Simulation summary

Formula, Symmetry, Case, Method, Remark, E_form [eV atom⁻¹]
Ba2RhAu, R3m, -, TM, doubtful: it includes the strain energy of another functional's geometry, -0.26
Au9AgIn2, I4/mmm, "I4/mmm ordered phase, 56% dissimilar pairs", DFT (r2SCAN), -, -0.10
U2Nb, P6/mmm, -, DFT-PBEsol, -, 0.02
GdCoAl2, Cmmm, -, optPBE-vdW, doubtful: it includes the strain energy of another functional's geometry, -0.49
cesium hexafluorotantalate(V), R-3m, -, PET-MAD-S 1.6 (machine-learned potential), -, -3.53
Sn8TeO7, Cm, -, r²SCAN+rVV10, -, -1.15
In2AlGa5P6Sb2, Pm, -, DFT-PBEsol, -, -0.22
ZrTaFe2Ir2Ga2, P-4m2, -, MACE-MPA-0 (machine-learned potential), -, -0.45